Calculated properties

Q: What does HSE06 hybrid DFT give for CdI2-type HfTe$_2$?
A: The computed electronic band gap is 0.00 eV.